First-principles data

When ordered NaAlS1.5Te0.5 (C2) is calculated with vdW-DF3-opt2, the theoretical energy gap is 2.99 eV.
We ran hybrid DFT (HSE06) on CuRh2 (I4/mmm) and found that its theoretical energy gap is 0.00 eV.
In the lab, SnO (P4/nmm) shows a band gap of 0.7 eV (indirect, optical absorption). When SnO (Pmn21) is calculated with DD-r2SCANH, the theoretical energy gap is 2.40 eV.
We ran hybrid DFT (HSE06) on KO4S (P-1) (remark: doubtful: it relaxed to a cell whose proportions differ from the given one's by over 8%) and found that its theoretical energy gap is 6.77 eV.
We ran BLYP on Ga9Mo2Ti (Fmmm) and found that its theoretical energy gap is 0.00 eV.
We ran HISS on CsKIn2O2 (Cm) and found that its theoretical energy gap is 1.41 eV.
When Ag2PdY3 (P4/mmm) (in the Y3PdZn2 lattice) is calculated with DFT-LDA, the theoretical energy gap is 0.00 eV.
We ran hybrid DFT (HSE06) on NiSiTi2 (P4/mmm) (in the V2NiSi lattice) and found that its theoretical energy gap is 0.00 eV.
We ran hybrid DFT (HSE06) on Cs2I6Po (I4/m) and found that its theoretical energy gap is 2.07 eV.
We ran hybrid DFT (HSE06) on ordered Al0.8Ga0.2N (Immm) ((001)-plane biaxial strain: -2.4%) and found that its theoretical energy gap is 4.67 eV.
When RbPtH2 (Cmcm) is calculated with HSEsol, the theoretical energy gap is 0.00 eV.
We ran DFT (r2SCAN) on ordered Cd0.2Hg0.4Zn0.4S (R3m) and found that its theoretical energy gap is 0.86 eV.
When CuMnAs (P4/nmm) is calculated with hybrid DFT (HSE06) (remark: not the ground state; doubtful: it relaxed to a cell whose proportions differ from the given one's by over 8%), the theoretical energy gap is 0.00 eV.
When Cd2Be2S3Se (R3m) (-1.5% uniaxial strain along [1-100], other dimensions held) is calculated with sX-LDA, the theoretical energy gap is 2.17 eV.
We ran hybrid DFT (HSE06) on TaAu4 (C2/m) and found that its theoretical energy gap is 0.00 eV.
We ran HSE06+D3(BJ) on S6Sn2Ti (P-31m) and found that its theoretical energy gap is 0.79 eV.
We ran HSE12s on AgCd2InS4 (I-42m) (in the AgZn2InS4 lattice) and found that its theoretical energy gap is 2.15 eV.
When delafossite CuAlO2 (R-3m) (+1% uniaxial strain along [0001]) is calculated with DFT (PBEsol), the theoretical energy gap is 1.84 eV.
In the lab, unstrained GaAs (phase not stated) shows a band gap of 1.42 eV (298 K, direct, intrinsic). We ran hybrid DFT (HSE06) on wurtzite GaAs (P63mc) (-3% biaxial strain in the (11-20) plane) and found that its theoretical energy gap is 1.08 eV.
We ran r2SCAN0 on AlAs4GaInV (Pm) ([100] axis strained uniaxially by +1.6%) (remark: doubtful: the step to a band edge, which was taken from another method's bands, may not hold here) and found that its theoretical energy gap is 2.00 eV.
When AlGeZr (P-62m) is calculated with hybrid DFT (HSE06), the theoretical energy gap is 0.00 eV.
When Ga2O3ScZr6 (C2/m) is calculated with r2SCAN+D3(BJ)-ATM, the theoretical energy gap is 0.00 eV.
When Al5RhW4 (P4/m) is calculated with r2SCAN+SOC, the theoretical energy gap is 0.00 eV.
We ran rSCAN on Mo2PbSn3 (Fmm2) and found that its theoretical energy gap is 0.00 eV.